At the HSE06 on r2SCAN geometries level, an O atom (of a hydroxyl; neighbours In at 2.13 Å (which has 5 O), In at 2.14 Å (6 O); H at 0.965 Å; 0.96 Å from the defect) at interstitial H (charge +1; as a hydroxyl; nearest metals In at 2.6 Å, In at 2.7 Å, Zn at 3.0 Å, Zn at 3.6 Å and Zn at 3.8 Å) in amorphous InGaZnO4 of low density (4.75 g/cm³) (remark: such values missed their lab check; a learned potential made the glass) shows a NQCC C_Q for ¹⁷O of -6.86 MHz and an EFG tensor asymmetry of 0.87.